DFT results

With harmonic transition-state theory on rev-vdW-DF2, we obtain for decomposition of adsorbed Ru(PF3)5 to adsorbed Ru(PF3)4 and adsorbed PF3 on Ru(0001) with 7.5 preadsorbed H atoms per nm² (A = 1.59 nm²) (remark: this method missed its lab check on clean surfaces' barriers; the barrier may be too high, as the path starts above the reactants' lowest state; no saddle was found on the path; may be too fast, as any rise to the separated fragments isn't counted) a log10 of the rate constant of the forward reaction in s⁻¹ at 200 °C of -0.8, a log10 of the rate constant of the forward reaction in s⁻¹ at 300 °C of 1.3, a log10 of the rate constant of the forward reaction in s⁻¹ at 400 °C of 2.9 and a log10(sr) at 300 °C, with sr the reactive sticking coefficient without blocking by the layer of -11.8.